Simulation summary

r²SCAN+rVV10 gives CoGeMoSe6 in Pnma a D_calc of 6.26 g/cm3, a formation energy ΔEcp relative to the most competing phases of 82 meV per atom, a cohesive energy per atom of 3.86 eV per atom and an electronic density of states at the Fermi level N(EF) of 0.29 per eV per atom.
r2SCAN predicts that GeNbO4 in Cc has a D_calc of 5.37 g/cm3, a formation energy ΔEcp relative to the most competing phases of 43 meV per atom and a cohesive energy per atom of 5.94 eV per atom.
r2SCAN gives AgAlTi2O6 in P21/m a D_calc of 4.70 g/cm3 and a cohesive energy per atom of 6.04 eV per atom.
r²SCAN+U gives Ba2FeCrO5 in Pmma a D_calc of 5.48 g/cm3 and a formation energy ΔEcp relative to the most competing phases of 19 meV per atom.
r²SCAN+rVV10 gives CaAlC2 in P-1 a D_calc of 2.89 g/cm3, a formation energy ΔEcp relative to the most competing phases of 61 meV per atom and an electronic density of states at the Fermi level N(EF) of 0.04 per eV per atom.
r2SCAN gives Ba3ZrO5 in P4/ncc a D_calc of 5.44 g/cm3, a formation energy ΔEcp relative to the most competing phases of 118 meV per atom and a cohesive energy per atom of 6.01 eV per atom.
r²SCAN+rVV10 predicts that BiTeS4 in P1 has a D_calc of 4.74 g/cm3, a formation energy ΔEcp relative to the most competing phases of 44 meV per atom and a cohesive energy per atom of 3.04 eV per atom.
r2SCAN gives Cu3Au-type Sc3In a D_calc of 4.48 g/cm3, a formation energy ΔEcp relative to the most competing phases of 17 meV per atom, a cohesive energy per atom of 3.98 eV per atom and an electronic density of states at the Fermi level N(EF) of 0.60 per eV per atom. Measurements on Sc3In (hexagonal, P63/mmc) find a density of 4.38 g/cm³.